| Crystal | Symmetry | System | Theory | Remark | Result |
|---|---|---|---|---|---|
| bilayer of a-HfO2 on top of a-SiO2 | - | O atom (bonded to 4 Hf at 2.06 to 2.65 Å; 2.5 Å from the defect's centre; 5.2 Å into the amorphous HfO2 from the interface) at interstitial H (charge +1; 4.0 Å into the amorphous HfO2 from the interface) in a stack | PBEsol ΔSCF on HSE06 geometries | atoms' shifts narrowly missed their lab check; one small model of the interface; includes a wider rearrangement of the stack | E_B − ⟨E_B⟩ for O 1s (average taken inside the amorphous HfO2 without the defect) -0.23 eV; O 1s initial-state shift with respect to the average binding energy in the interior of the amorphous HfO2 without the defect -0.04 eV; final-state contribution to the O 1s core-level shift relative to the mean line inside defect-free amorphous HfO2 -0.19 eV |
| clean Ge(100)-p(2×2) surface with asymmetric dimers | - | O atom (in OH; bonded to H, and to Ge of the surface) of the adsorbed product of the step H2O → OH* + H* (H2O dissociates at a bond to H), coverage 0.78 per nm² | r2SCAN on r2SCAN+rVV10 geometries | the product may have lower forms | ground-state QTAIM charge of O -1.22 e; Bader charge of O with the core hole (hole charge included) -0.78 e; Bader electron gain ΔN of the adsorbate in response to core ionization (overestimates the transferred charge) 0.34 |
| bare InN(10-10) | - | neutral Zn atom on In's site, 1.61 nm² cell | rev-vdW-DF2//r2SCAN+rVV10 | r2SCAN+rVV10 missed its lab check; may include the trapping of the dopant's carrier | ΔE_seg(L6→L1, the top layer), negative for favourable segregation -0.89 eV; E_seg (layer 6 → layer 2), negative if favorable -0.08 eV; ΔE_seg from layer 6 to layer 3, negative when the atom prefers layer 3 -0.22 eV; layer-6-to-layer-4 segregation energy, negative values favour segregation -0.03 eV |
| added Y atom in a-Ta3N5 | - | charge +3, Fermi level at mid-gap, mean over cells' lowest sites | r2SCAN+rVV10 on r2SCAN geometries | not checked against measurements; a learned potential made the glass | solution energy with respect to elemental bulk Y -6.55 eV; solution energy relative to an isolated Y atom -10.88 eV |
| reaction Ir(EtCp)(chd)(g) + 3/2 O3(g) → Ir(s) + cyclo[C(CHCH3)CHCHCHCH](g) + C6H6(g) + 3/2 O2(g) + 3/2 H2O(g) | - | chd: 1,3-cyclohexadiene | optB88-vdW//rev-vdW-DF2 | this method missed its lab check, putting depositions too far uphill | reaction energy without zero-point or thermal corrections -5.32 eV; free energy of reaction, ΔG_r, at 200 °C and a partial pressure of 1 bar for each gas -7.36 eV; free energy of reaction, ΔG_r, at 300 °C and a partial pressure of 1 bar for each gas -7.76 eV; free energy of reaction, ΔG_r, at 400 °C and a partial pressure of 1 bar for each gas -8.16 eV |
| N2H4 adsorbed on Mo(321) precovered with 1.2 C6H6 per nm² | - | 1.67 nm² cell | optB88-vdW//rev-vdW-DF2 | the same calculation in rev-vdW-DF2 missed its lab check on clean surfaces; the clean surface's cell may differ in width | ΔE_ads relative to the clean surface (positive = weaker adsorption) 0.11 eV |
| amorphous In-Ga-Zn oxide (In:Ga:Zn = 1:2:1) | - | O atom (neighbours Ga at 1.80 Å (which has 4 O), Zn at 1.89 Å (4 O), In at 2.05 Å (5 O)), defect-free, quenched sample 5, rearranged to a lower form, 1 eV broadening, energy scale calibrated to ZnO's measured peak | LAK with a full core hole on r2SCAN geometries | such values missed their lab check; a learned potential made the glass | O K-edge absorption threshold (taken at a cross-section of 0.25 Mb) 531.95 eV; center of gravity of the O K-edge absorption from 528 to 548 eV 538.79 eV; X-ray absorption peak energy E_p (O K edge, 1st of 2 peaks) 534.6 eV; energy position of oxygen K-edge XANES peak 2 of 2 538.8 eV |
| gaseous SiClI3 | - | name: chlorotriiodosilane | binary-encounter-Bethe (BEB) theory on G0W0 levels//ωB97X-D3(BJ) | not checked against measurements | k_ion (Maxwellian electrons, k_BT = 2 eV) 9.8e-16 m³/s; k_ion (Maxwellian electrons, k_BT = 3 eV) 7.5e-15 m³/s; k_ion (Maxwellian electrons, k_BT = 5 eV) 4.4e-14 m³/s; k_ion (Maxwellian electrons, k_BT = 10 eV) 2e-13 m³/s |
| H elimination from adsorbed Rh(CH2CHCH2)(CO)2 to adsorbed Rh(CH2CCH2)(CO)2 on Si-terminated RhSi(011) (MnP-type, lattice axes b < a < c) carrying 7.6 Cl/nm² | - | 1.58 nm² cell | harmonic transition-state theory on optB88-vdW//rev-vdW-DF2 | the same calculation in rev-vdW-DF2 missed its lab check on clean surfaces' barriers; the layer rearranges into a higher form than its reference, and a lower one may exist; the barrier may be too low, as DFT didn't follow the whole path; may be too fast, as any rise to the separated fragments isn't counted | log10 of the forward rate constant in s⁻¹ at 200 °C 4.7; log10 of the forward rate constant in s⁻¹ at 300 °C 6.4; log10 of the forward rate constant in s⁻¹ at 400 °C 7.7; log10 of the unblocked reaction probability per gas-surface encounter at 300 °C (no blocking by the layer) -5.5 |
| Zr | No. 194 | osmium diffusion by exchange with a vacancy, on Zr's site, paired with a vacancy of Zr | RPBE on r2SCAN geometries | the same calculation in r2SCAN missed its lab check on differences between solutes | diffusion activation energy at the equilibrium vacancy concentration 2.78 eV; E_a for diffusion at constant c_v 0.73 eV |
| InAl3P4 | P-43m | Co on In's site, an ordered alloy | r2SCAN with HSE06 band edges | such peaks were too low in GaN; this method missed its lab check on levels | E_em (radiative e⁻ capture, initial charge 0) 1.49 eV |
| α-cristobalite SiO2(101) slab bearing 4.9 single silanols (≡Si-OH) per square nanometer of surface | - | gain peak (mostly the O-H stretch of OH bonded to Hf) in the infrared difference spectrum (after less before, reacting groups only, field normal to the surface, 20 cm-1 line width) of the step Hf-O-H* + SiMe3(NMe2) → Hf-O-SiMe3* + HNMe2 (earlier: HfCl4 binds at O-H and loses Cl as HCl, then H2O replaces the grafted group's Cl with OH, releasing HCl (three times)), 1.6 nm² cell | r2SCAN+rVV10 | such values missed their lab check in r2SCAN+rVV10; the product may have lower forms | harmonic vibrational frequency 3858 cm-1 |